DD-RSH-CAM predicts that gadolinium substituting for magnesium in Al₂MgO₄ spinel [#227] has a distance from the Gd atom to its nearest neighbour, O (charge +1) of 2.10 Å, a displacement of the Gd atom from the lattice site (charge +1) of 0.01 Å, a distance from the Gd atom to its nearest neighbour, O (charge -1) of 2.12 Å and a displacement of the Gd atom from the lattice site (charge -1) of 0.11 Å.